PBEsol predicts that a perfect crystal of fcc Cu (strained in tension perpendicular to (410) at 0 K, lateral lattice vectors frozen, shear not allowed, minimal cell and hence no slip, tensile stress > 0) has a normal stress at 0% elongation of 0.0 GPa, a normal stress at 3% elongation of 5.8 GPa, a normal stress at 6% elongation of 10.6 GPa, a normal stress at 9% elongation of 14.6 GPa, a normal stress at 12% elongation of 17.8 GPa and a normal stress at 15% elongation of 20.4 GPa.
LAK on r²SCAN geometries gives Ge-site-doped SiGe (F-43m) with 7.3×10²⁰ V atoms per cm³ (3.12% of that sublattice) (long-range-ordered alloy, regularly spaced neutral dopants, constrained to the pristine r2SCAN cell, no SO coupling) (remark: not checked against measurements) a VBM shift upon doping, with host-core alignment of -0.054 eV, a spectral weight P<sub>Km</sub>(k) of the valence band edge state of 88 %, a V share of the VB edge of 12 %, a minority-minus-majority spin splitting of the valence band maximum (VBM) of 0.123 eV, a doping-induced conduction band edge shift (aligned at the host cores) of 0.053 eV and a Bloch spectral weight of the CB edge of 79 %.
harmonic transition-state theory on RPBE//rev-vdW-DF2 gives the surface reaction CH<sub>2</sub>N(ads) → HCN(ads) + H(ads) on ScSi(010) with mixed Sc/Si termination (c < a < b) a log10 of the forward rate constant in s⁻¹ at 200 °C of 4.9, a log10 of the forward rate constant in s⁻¹ at 300 °C of 6.3, a log10 of the forward rate constant in s⁻¹ at 400 °C of 7.2 and a log10(k<sub>rev</sub>/s⁻¹) at 300 °C, per site at unit coverages of 6.8.
r2SCAN predicts that a single oxygen vacancy with 2 extra H near the amorphous SiO<sub>2</sub>/amorphous InGaZnO<sub>4</sub> heterointerface (model 2) (3.2 Å deep in a-InGaZnO<sub>4</sub>, measured from interface 1) (remark: one site in one model; the defect moves or rebonds away from this site; a lower state of another sort isn't counted; an unsure charge correction; a lower structure may be missing; the passivant doesn't stay bonded at the defect; its depth differs with its charge; not checked against measurements) has a total binding energy with respect to 2 isolated H atoms (positive = stable), with the charge state held at +2 of 5.02 eV.
PBEsol predicts that the 8-formula-unit perovskite SrZrO<sub>3</sub> cell containing 1 Sc and 1 Nb in place of Zr atoms (minimum-energy arrangement found, unstressed, SG P-1, axes of the pseudocubic cell labeled a ≤ b ≤ c, single domain, T = 0 K, fixed strain) (remark: the same calculation in r2SCAN+rVV10 missed its lab check; its force constants are noisier than usual) has a ⟨ε<sub>s</sub>⟩ of 43.5, a static κ along the a axis of 40.1, a static permittivity in the b direction of 44.7 and a static permittivity parallel to the c axis of 45.7.
HSE06 ΔSCF on r²SCAN+rVV10 geometries gives a C atom (in a molecule with no bond to the surface; bonded to H and 2 C; one of 5 alike) of intact adsorbed SiPh(OMe)3 on hydroxylated α-Al2O3(0001), with 15.3 bridging OH per nm² (coverage 0.73 per nm²) (remark: not checked against measurements) a core-level C 1s binding-energy shift (relative to C bonded to H and 2 C in gaseous SiPh(OMe)3, a mean over 5 such atoms) of -0.40 eV.
PBEsol ΔSCF on r²SCAN geometries gives the point defect Be<sub>Al</sub> in w-AlN (charge -1, atom: Al with 4 N at 1.86 to 1.93 Å, 3.0 Å from the defect) (remark: such values missed their lab check, which had only other elements) a ΔE<sub>B</sub>(Al 2p) relative to the perfect crystal of -0.57 eV.
ωB97M-V/C-PCM//B3LYP-D4 predicts that the aqueous cleavage of the Si-P bond of SiH2(OH)-PH2 (a cluster model of phosphorus-doped silicon) by acid hydrolysis with H3O⁺ (explicit solvation by 3 extra waters, 1 molar etchant, direct channel, not via an adduct) (remark: this method missed its lab check; probably too high, as the hydronium must stay beside the bond) has a reactant-complex free energy at 25 °C, referenced to the free reactants of 38.2 kJ/mol, a ΔG(TS1) vs. separated reactants (H transfer, 25 °C) of 73.6 kJ/mol, an intermediate Gibbs free energy w.r.t. reactants at infinite separation (unbroken bond, 25 °C) of 48.4 kJ/mol and a Gibbs free energy change from the separated reactants to the product complex at 25 °C of -40.6 kJ/mol.
HSE06 on r²SCAN geometries gives a Zn atom (neighbours O at 1.92, 1.98 and 2.01 Å; H at 1.75 Å; nearest metal Zn at 2.68 Å; 1.75 Å from the defect) at an O vacancy holding one H (charge -1; as H on metal; the missing O was bonded to 1 In and 3 Zn; nearest metals Zn at 2.0 Å, Zn at 2.2 Å, In at 2.2 Å, Zn at 2.4 Å and Zn at 3.2 Å) in amorphous In-Ga-Zn oxide (In:Ga:Zn = 2:1:3) (remark: such values missed their lab check; a learned potential made the glass; it may ionize in a larger cell; metals trap two of the electrons, and in HSE06 such forms are almost never as stable as charge +1) a ⁶⁷Zn NQCC (C_Q) of -10.1 MHz and a quadrupolar asymmetry of 0.76.
ωB97M-V//ωB97X-D3(BJ) predicts that the metathesis reaction Nb(CH<sub>3</sub>)<sub>3</sub>Cl<sub>2</sub>(g) + SiH<sub>3</sub>N(CH<sub>3</sub>)<sub>2</sub>(g) → Nb(N(CH<sub>3</sub>)<sub>2</sub>)(CH<sub>3</sub>)<sub>2</sub>Cl<sub>2</sub>(g) + SiH<sub>3</sub>CH<sub>3</sub>(g) (remark: not checked against measurements) has a molar reaction enthalpy Δ<sub>r</sub>H at T = 298 K of -78.3 kJ/mol, a Gibbs free energy of reaction at 100 °C and 1 bar of -71.8 kJ/mol, a Gibbs free energy of reaction at 200 °C and 1 bar of -70.0 kJ/mol, a Gibbs free energy of reaction at 300 °C and 1 bar of -68.2 kJ/mol and a Gibbs free energy of reaction at 400 °C and 1 bar of -66.4 kJ/mol.
ωB97M-V/SMD//B3LYP-D4 gives the second transition state in the aqueous cleavage of the B-O bond of B(OH)2-OSi(OH)3 (a cluster model of borosilicate glass) by HF (4 further explicit waters, etchant at 1 mol/L, associative path; at this point: H transfer) a Wiberg bond order (WBO) of the boron–oxygen bond to the leaving group of 0.61, a q<sub>IAO</sub>(central B) of 0.95 e and an IAO-derived partial atomic charge on the O being displaced of -0.84 e.
LAK ΔSCF on r²SCAN geometries predicts that a Zn atom (neighbours O at 1.94, 2.02, 2.03, 2.06 and 2.29 Å; nearest metal Zn at 2.97 Å; 2.92 Å from the defect) at interstitial H (charge +1; as a hydroxyl; nearest metals Zn at 2.3 Å, Zn at 2.5 Å, In at 2.7 Å, In at 2.7 Å and In at 2.7 Å) in amorphous In-Zn-O with In:Zn = 1:2 (remark: not checked against measurements; a learned potential made the glass; without the cell's charged background, about 0.2 eV higher per unit of positive charge) has a Zn 2p chemical shift in binding energy, referenced to the average of all Zn sites in the defect-free film of -0.04 eV.
r2SCAN gives the V<sub>P</sub>-Sn<sub>In</sub> associate in ZB InP (charge +2, atom: In with 3 P at 2.50 to 2.51 Å, 2.9 Å from the defect) a ground-state Bader charge of In of 0.76 e and a defect-induced change in the Bader charge on indium of -0.06 e.
PBEsol gives the band of the scissor of GeH2 bonded to two Ge (one mode per cell) at the reacting site after the step Ge2H6(g) → Ge2H5* + H* (at the two atoms of one dimer (bare Si and bare Ge)) on H/Si(001)-(2×1) (fully covered apart from the reacting sites) (2.4 nm² per periodic cell) (remark: not checked against measurements; the product may have lower forms; rough, from few k-points) a per-cell infrared absorption intensity summed over x and y in the surface plane of 24 km/mol.
r²SCAN+rVV10 predicts that the band of the C-N stretch of NH bonded to C and two Mo (mixed with the bend of CH bonded to two C and two Mo; one mode per cell) at the reacting site after the step aniline → NHPh* + H* (aniline dissociates at a bond to H) on bare Mo(110) (1.1 nm² cell) (remark: not checked against measurements; the product may have lower forms) has an IR intensity per cell from the dynamic dipole normal to the surface of 0.3 km/mol.
binary-encounter-Bethe (BEB) theory on G0W0 levels//ωB97X-D3(BJ) predicts that gaseous SnH2(OMe)2 (name: dihydridodimethoxotin) (remark: not checked against measurements) has a Maxwellian EII rate coefficient at kT_e = 2 eV of 2.7e-16 m³/s, a Maxwellian EII rate coefficient at kT_e = 3 eV of 2.5e-15 m³/s, a Maxwellian EII rate coefficient at kT_e = 5 eV of 1.7e-14 m³/s and a Maxwellian EII rate coefficient at kT_e = 10 eV of 9.5e-14 m³/s.